DFT results

PBEsol + Boltzmann transport gives half-Heusler MgAuSn (remark: the same calculation in r2SCAN missed its lab check) an intrinsic (phonon-limited) resistivity ρ at 295 K of 7.22 micro-ohm cm, an intrinsic (phonon-limited) resistivity ρ at 373 K of 9.25 micro-ohm cm and an intrinsic (phonon-limited) resistivity ρ at 673 K of 17.0 micro-ohm cm.
RPBE + Boltzmann transport gives strontium nickel germanide (SrNi₃Ge₂) (P6₃/mmc, hexagonal) (remark: the same calculation in r2SCAN missed its lab check) a phonon-limited electrical resistivity along a at 295 K of 10.1 micro-ohm cm, a c-axis phonon-limited resistivity at 295 K of 205 micro-ohm cm and a direction-averaged phonon-limited resistivity at 295 K of 14.7 micro-ohm cm.
PBEsol + Boltzmann transport predicts that L12 HfIr₃ (remark: the same calculation in r2SCAN missed its lab check) has an intrinsic (phonon-limited) resistivity ρ at 295 K of 10.6 micro-ohm cm, an intrinsic (phonon-limited) resistivity ρ at 373 K of 13.4 micro-ohm cm and an intrinsic (phonon-limited) resistivity ρ at 673 K of 23.8 micro-ohm cm.
PBEsol + Boltzmann transport gives purple gold (AuAl₂) (remark: the same calculation in r2SCAN missed its lab check) an intrinsic (phonon-limited) resistivity ρ at 295 K of 5.74 micro-ohm cm, an intrinsic (phonon-limited) resistivity ρ at 373 K of 7.49 micro-ohm cm and an intrinsic (phonon-limited) resistivity ρ at 673 K of 14.1 micro-ohm cm.
r2SCAN + Boltzmann transport predicts that Li2AgSn (F-43m) (remark: this method missed its lab check) has an intrinsic (phonon-limited) resistivity ρ at 295 K of 8.99 micro-ohm cm, an intrinsic (phonon-limited) resistivity ρ at 373 K of 11.6 micro-ohm cm and an intrinsic (phonon-limited) resistivity ρ at 673 K of 21.5 micro-ohm cm.
r2SCAN + Boltzmann transport predicts that D022 Al₃Ta (TiAl3 prototype, Pearson symbol tI8) (remark: this method missed its lab check) has a phonon-limited electrical resistivity along a at 295 K of 23.1 micro-ohm cm, a c-axis phonon-limited resistivity at 295 K of 25.0 micro-ohm cm and a direction-averaged phonon-limited resistivity at 295 K of 23.7 micro-ohm cm.
r2SCAN + Boltzmann transport predicts that rock-salt SnP (remark: this method missed its lab check) has an intrinsic (phonon-limited) resistivity ρ at 295 K of 9.09 micro-ohm cm, an intrinsic (phonon-limited) resistivity ρ at 373 K of 11.8 micro-ohm cm and an intrinsic (phonon-limited) resistivity ρ at 673 K of 21.8 micro-ohm cm.
PBEsol + Boltzmann transport gives NbS (P-6m2) (remark: the same calculation in r2SCAN missed its lab check) a phonon-limited electrical resistivity along a at 295 K of 19.9 micro-ohm cm, a c-axis phonon-limited resistivity at 295 K of 11.1 micro-ohm cm and a direction-averaged phonon-limited resistivity at 295 K of 15.8 micro-ohm cm.
r2SCAN + spin-orbit coupling + Boltzmann transport gives CsCl-type ScPd (remark: the same calculation in r2SCAN missed its lab check) an intrinsic (phonon-limited) resistivity ρ at 295 K of 10.6 micro-ohm cm, an intrinsic (phonon-limited) resistivity ρ at 373 K of 13.5 micro-ohm cm and an intrinsic (phonon-limited) resistivity ρ at 673 K of 24.3 micro-ohm cm.
PBEsol + Boltzmann transport gives β-LiPb (remark: the same calculation in r2SCAN missed its lab check; the phonons aren't converged; the lattice has imaginary phonons at 295 K in one or more functionals) an intrinsic (phonon-limited) resistivity ρ at 295 K of 12.7 micro-ohm cm, an intrinsic (phonon-limited) resistivity ρ at 373 K of 16.1 micro-ohm cm and an intrinsic (phonon-limited) resistivity ρ at 673 K of 28.9 micro-ohm cm.
PBEsol + Boltzmann transport with electron-phonon scattering predicts that intermetallic LiPtGa₂ (Fm3̄m, cubic) (remark: the same calculation in r2SCAN missed its lab check) has an intrinsic (phonon-limited) resistivity ρ at 295 K of 9.70 micro-ohm cm and a phonon-limited electron mean free path at 295 K, calculated as ρλ divided by the phonon-limited resistivity of 11.4 nm.
r2SCAN + Boltzmann transport with electron-phonon scattering gives MnP-type PdSi (Pnma) (axes b < a < c) (remark: this method missed its lab check) a phonon-limited electrical resistivity along a at 295 K of 12.2 micro-ohm cm, a b-axis phonon-limited resistivity at 295 K of 17.1 micro-ohm cm, a c-axis phonon-limited resistivity at 295 K of 16.2 micro-ohm cm, a phonon-limited electrical resistivity at 295 K from the direction-averaged conductivity of 14.9 micro-ohm cm and a phonon-limited electron mean free path at 295 K, calculated as ρλ divided by the phonon-limited resistivity of 9.32 nm.
RPBE + Boltzmann transport predicts that intermetallic Ni₃Sn (Pmmn, orthorhombic) (in the setting with a < b) (remark: the same calculation in r2SCAN missed its lab check) has a phonon-limited electrical resistivity along a at 295 K of 7.84 micro-ohm cm, a b-axis phonon-limited resistivity at 295 K of 10.8 micro-ohm cm, a c-axis phonon-limited resistivity at 295 K of 8.64 micro-ohm cm and a direction-averaged phonon-limited resistivity at 295 K of 8.94 micro-ohm cm.
PBEsol + Boltzmann transport with electron-phonon scattering gives intermetallic SrBi₃ (Pm3̄m, cubic) (remark: the same calculation in r2SCAN missed its lab check; without dispersion, so weakly bound layers or chains may lie too far apart) an intrinsic (phonon-limited) resistivity ρ at 295 K of 21.4 micro-ohm cm and a phonon-limited electron mean free path at 295 K, calculated as ρλ divided by the phonon-limited resistivity of 5.92 nm.
RPBE + Boltzmann transport with electron-phonon scattering predicts that D022 TaPd₃ (I4/mmm, tetragonal) (remark: the same calculation in r2SCAN missed its lab check) has a phonon-limited electrical resistivity along a at 295 K of 9.69 micro-ohm cm, a c-axis phonon-limited resistivity at 295 K of 14.1 micro-ohm cm, a phonon-limited electrical resistivity at 295 K from the direction-averaged conductivity of 10.8 micro-ohm cm and a phonon-limited electron mean free path at 295 K, calculated as ρλ divided by the phonon-limited resistivity of 14.1 nm.
PBEsol + Boltzmann transport with electron-phonon scattering predicts that yttrium cobalt carbide (YCoC₂) (Amm2, orthorhombic) (a is the shortest and c the longest lattice vector) (remark: the same calculation in r2SCAN missed its lab check) has a phonon-limited electrical resistivity along a at 295 K of 40.0 micro-ohm cm, a b-axis phonon-limited resistivity at 295 K of 59.6 micro-ohm cm, a c-axis phonon-limited resistivity at 295 K of 43.5 micro-ohm cm, a phonon-limited electrical resistivity at 295 K from the direction-averaged conductivity of 46.3 micro-ohm cm and a phonon-limited electron mean free path at 295 K, calculated as ρλ divided by the phonon-limited resistivity of 5.20 nm.
RPBE + Boltzmann transport gives calcium nickel silicide (CaNi₂Si) (P6₃/mmc, hexagonal) (remark: the same calculation in r2SCAN missed its lab check) a phonon-limited electrical resistivity along a at 295 K of 9.03 micro-ohm cm, a c-axis phonon-limited resistivity at 295 K of 50.7 micro-ohm cm and a direction-averaged phonon-limited resistivity at 295 K of 12.4 micro-ohm cm.
r2SCAN + spin-orbit coupling + Boltzmann transport gives α-WSi₂ (remark: the same calculation in r2SCAN missed its lab check) a phonon-limited electrical resistivity along a at 295 K of 12.9 micro-ohm cm, a c-axis phonon-limited resistivity at 295 K of 8.74 micro-ohm cm and a direction-averaged phonon-limited resistivity at 295 K of 11.2 micro-ohm cm.
r2SCAN + spin-orbit coupling + Boltzmann transport predicts that LuGa3 (Pm-3m) (remark: the same calculation in r2SCAN missed its lab check) has an intrinsic (phonon-limited) resistivity ρ at 295 K of 12.9 micro-ohm cm, an intrinsic (phonon-limited) resistivity ρ at 373 K of 16.3 micro-ohm cm and an intrinsic (phonon-limited) resistivity ρ at 673 K of 28.6 micro-ohm cm.
RPBE + Boltzmann transport with electron-phonon scattering predicts that B19 AuCd (Pmma, orthorhombic) (lattice constants ordered as b < a < c) (remark: the same calculation in r2SCAN missed its lab check) has a phonon-limited electrical resistivity along a at 295 K of 9.32 micro-ohm cm, a b-axis phonon-limited resistivity at 295 K of 11.3 micro-ohm cm, a c-axis phonon-limited resistivity at 295 K of 11.0 micro-ohm cm, a phonon-limited electrical resistivity at 295 K from the direction-averaged conductivity of 10.5 micro-ohm cm and a phonon-limited electron mean free path at 295 K, calculated as ρλ divided by the phonon-limited resistivity of 9.22 nm.
r2SCAN + Boltzmann transport with electron-phonon scattering gives Cu3Au-type PtCu₃ (remark: this method missed its lab check) an intrinsic (phonon-limited) resistivity ρ at 295 K of 3.15 micro-ohm cm and a phonon-limited electron mean free path at 295 K, calculated as ρλ divided by the phonon-limited resistivity of 28.0 nm.
r2SCAN + Boltzmann transport predicts that ZrSi2-type LuGe₂ (remark: this method missed its lab check) has a phonon-limited electrical resistivity along a at 295 K of 22.1 micro-ohm cm, a b-axis phonon-limited resistivity at 295 K of 46.1 micro-ohm cm, a c-axis phonon-limited resistivity at 295 K of 16.5 micro-ohm cm and a direction-averaged phonon-limited resistivity at 295 K of 23.5 micro-ohm cm.
RPBE + Boltzmann transport gives L21 Pd₂ScAl (remark: the same calculation in r2SCAN missed its lab check; the phonons aren't converged; the lattice has imaginary phonons at 295 K in one or more functionals) an intrinsic (phonon-limited) resistivity ρ at 295 K of 21.5 micro-ohm cm, an intrinsic (phonon-limited) resistivity ρ at 373 K of 27.3 micro-ohm cm and an intrinsic (phonon-limited) resistivity ρ at 673 K of 48.1 micro-ohm cm.
r2SCAN + Boltzmann transport predicts that intermetallic Al₃Ni (Pnma, orthorhombic) (remark: this method missed its lab check) has a phonon-limited electrical resistivity along a at 295 K of 14.4 micro-ohm cm, a b-axis phonon-limited resistivity at 295 K of 12.1 micro-ohm cm, a c-axis phonon-limited resistivity at 295 K of 14.7 micro-ohm cm and a direction-averaged phonon-limited resistivity at 295 K of 13.6 micro-ohm cm.